DFT results

When Sn2SSe (Pmn21) (+1% uniaxial strain along [001]) is calculated with rev-vdW-DF2, the mean electron effective mass is 0.19 electron masses.